[rigid-ion Morse (force field)] Ba3Si2GeO9 [R-3m, #166] (remark: doubtful: the cell and its end members may not have kept one structure): energy of mixing from BaSiO3 and BaGeO3 in the R-3m structure = 30.61 meV/atom
[hybrid DFT (HSE06)] Ba3SiGe2O9 [R-3m, #166]: energy of mixing from BaSiO3 and BaGeO3 in the R-3m structure = -25.04 meV/atom